Formula  Symmetry  System  Theory  Result
La$_{6}$NSe$_{3}$S$_{2}$(010) surface  C2/m  18.4 Å film  BEEF-vdW  work function 3.03 eV
Ga$_{7}$AlTe$_{3}$Se$_{5}$  P3m1  Br atom occupying a Se lattice site (Br$_{Se}$) (site 2 of 5), 1 in 15  DD-r²SCANH  largest spin moment on one atom 0.074 μB